Simulation summary

| Crystal | Space group | Case | Method | Remark | Result |
|---|---|---|---|---|---|
| FeCoPt | P63/mmc | - | DFT (r2SCAN) | - | formation energy -0.2 eV/atom |
| BiBr3 (bismuth bromide) | P21/c | under uniaxial strain of +1% in the [010] direction, other dimensions fixed | rev-vdW-DF2 | - | mean electron effective mass 0.61 m_e |
| ZnCd4S3Se2 | R3m | - | hybrid DFT (HSE06) | - | calculated band gap 1.7 eV |
| SnAl2GeP4 | Fmm2 | - | hybrid DFT (HSE06) | - | density of states within about 0.2 eV of the Fermi level 0.096 states/eV per atom |
| CuAl3P2Te2 | P-4m2 | - | hybrid DFT (HSE06) | - | volume 24 Å³/atom |
| Pb4CdTe5 | I4/mmm | under biaxial strain of +1% in the (001) plane | hybrid DFT (HSE06) | - | lattice constant a 4.612 Å; lattice constant c 31.91 Å; density 7.726 g/cm³; mean distance to the nearest neighbour 3.100 Å; shortest distance from Cd to its first shell of neighbours 2.981 Å; longest distance from Cd to its first shell of neighbours 3.261 Å |
| In4Co | Ibam | - | hybrid DFT (HSE06) | - | density of states within about 0.2 eV of the Fermi level 0.330 states/eV per atom |
| A15 V3Sn | - | uniaxial strain ε = -2.4% along [111] | r2SCAN+SOC | - | density of states within about 0.2 eV of the Fermi level 1.365 states/eV per atom; energy relative to the unstrained cell 1.272 meV/atom; uniaxial stress, positive in tension -1.228 GPa |
| CrNbF6 | P4/mmm | FM | DFT (LDA) | - | net magnetic moment 0.3 μB/atom |
| Ti2WCo6Ni3 | R3m | - | EAM (force field) | without LO-TO splitting | highest zone-center phonon frequency 337 cm-1 |
| I2Br | C2 | uniaxial strain ε = +0.5% along [100] | DD-r2SCANH | doubtful: differences from other cells or methods may come from unequal k-meshes, smearings or other settings | calculated band gap 2.2 eV |
| Fe2Si | P-3m1 | +0.5% biaxial strain in the (0001) plane | DFT (r2SCAN) | doubtful | density of states within about 0.2 eV of the Fermi level 0.360 states/eV per atom; spin polarisation near the Fermi level 66.32 %; largest spin moment on one atom 2.756 μB |
| ZrMo2O8 (zirconium molybdate) | C2/m | uniaxial strain ε = +1.6% along [001] | TASK | - | hole mass (harmonic mean over directions) 2.518 m_e |
| Na2H4InO4Br | P4/nmm | on the lattice of Na2H4InO4Cl | DFT (PBEsol) | - | mean electron effective mass 0.40 m_e |
| monoclinic NbTe2 | C2/m | +0.75% uniaxial strain along [010] | SevenNet-l3i5 (machine-learned potential) | - | energy relative to the unstrained cell 0.221 meV/atom; uniaxial stress, positive in tension 0.335 GPa |
| K2UO4 | I4/mmm | - | AK13 | - | mean electronic relative permittivity 3.509; long-wavelength refractive index (mean over directions) 1.873; birefringence (extraordinary less ordinary index) -0.309 |
| hexagonal tungsten carbide | - | uniaxial strain ε = +2.4% along [1-100] | r2SCAN+SOC | - | density of states within about 0.2 eV of the Fermi level 0.137 states/eV per atom; energy relative to the unstrained cell 11.69 meV/atom; uniaxial stress, positive in tension 14.80 GPa |
| CrPd6In | P4/mmm | uniaxial strain ε = +1% along [100] | GAM | - | density of states within about 0.4 eV of the Fermi level 0.892 states/eV per atom; largest spin moment on one atom 3.292 μB |
| CuRuAl2 | P4/mmm | - | MS-PBEl | - | calculated band gap 0.0 eV |
| Rb3MnCl5 | I4/mcm | - | DFT (r2SCAN) | - | density 2.897 g/cm³; mean distance to the nearest neighbour 2.787 Å; lattice constant a 8.781 Å; lattice constant c 14.53 Å; mean distance from the Rb site to its first shell of neighbours 3.480 Å |
| Ge5Si3C6 | Cm | under biaxial strain of +2% in the (001) plane | GFN1-xTB (tight binding) | - | calculated band gap 0.0 eV |
| Ag2Zn3In3 | R32 | - | DFT (LDA) | doubtful | density of states within about 0.2 eV of the Fermi level 0.184 states/eV per atom |
| HfCr2In | P4/mmm | - | OFR2 | not the ground state | largest spin moment on one atom 2.499 μB |
| MnOBr | Pmmn | - | DFT (r2SCAN) | - | net magnetic moment 1.3 μB/atom |